Computed values

* tetragonal IrGa4Al (space group I4/mcm): r2SCAN+rVV10 (remark: doubtful: the average over energy may be far from the value at the Fermi level itself, and can even change the other way) D(E) averaged from about 0.4 eV below to about 0.4 eV above EF 0.342 states/eV per atom
* trigonal Ti4TaCrSi4 (space group P3m1): GGA-PBEsol atomic volume 16.5 Å³ per atom